Si(111) with one H on each top Si atom, etch step (*Si)SiF3 + HF(g) → *SiH + SiF4(g) (HF breaking the last Si-Si back bond), A = 1.15 nm² per surface cell by r²SCAN+rVV10 -> new Si–H bond length in the product 1.50 Å